Simulation summary

Crystal, Space group, Case, Method, Remark, Result
Sr4As2O, I4mm, -, DD-RSH-CAM+SOC, -, calculated lowest direct bandgap 2.007 eV
PtAu3, P4/mmm, -, PET-OMat-S (machine-learned potential), -, volume per atom 17 Å³/atom
Mo2CGe, R3m, -, HSE06, doubtful: it includes the strain energy of another functional's geometry, ΔE_f 0.0 eV per atom
Zn4S2SeTe, Amm2, -, r2SCAN+rVV10, -, volume per atom 22 Å³/atom
SrMg2O3, Immm, -, HSE06, -, calculated lowest direct bandgap 4.983 eV
chalcopyrite zinc tin nitride, -, +1% biaxial strain in the (001) plane, PET-MAD-S 1.6 (machine-learned potential), -, ΔE vs. the undeformed cell 1.331 meV/atom; mean in-plane normal stress in the tension-positive convention 1.566 GPa
CsBa2TlI6, R3, -, r2SCAN, -, ΔE_f -1.9 eV per atom
B20 PtAl, P2_13, +2.4% uniaxial strain along [111], TPSS, -, volume per atom 15 Å³/atom
Nb2WMo, Fm-3m, -, optB86b-vdW, -, density of electronic states g(E) within roughly 0.2 eV on either side of the Fermi level 0.587 states/eV per atom; average v_F 8.144 10⁵ m/s
TaMo3, Immm, -, MACE-MPA-0 (machine-learned potential), -, softest optical mode frequency at q = 0 (negative if unstable) 154.9 cm⁻¹
Mo8Al3B, P422, -, MACE-MPA-0 (machine-learned potential), -, stiffness matrix element C44 97.73 GPa; ν_VRH 0.354; aggregate compressional wave velocity V_P 6.899 km s⁻¹; aggregate shear-wave velocity V_S 3.279 km s⁻¹; Debye temperature Θ_D from the average sound velocity 450.8 K
TaFe2Al, Fm-3m, on the lattice of VFe2Al, PBEsol, -, total magnetic moment per atom 0.0 Bohr magnetons per atom
xenon (Xe), P6_3/mmc, at 4.5 GPa, sX-LDA, without LO-TO splitting, highest optical phonon frequency at Γ 105 cm⁻¹
Hg2Zn3S5, R3m, "+2% uniaxial strain along [11-20], other dimensions held", PBE0, -, calculated lowest direct bandgap 2.179 eV; ΔE vs. the undeformed cell 2.659 meV/atom; uniaxial stress σ (positive in tension) 1.896 GPa
MgCd4Te5, I-4m2, -2% biaxial strain in the (001) plane, SCAN, -, calculated lowest direct bandgap 1.237 eV
Heusler TiCo2Al, -, +2.4% biaxial strain in the (001) plane, EAM (force field), -, volume per atom 14 Å³/atom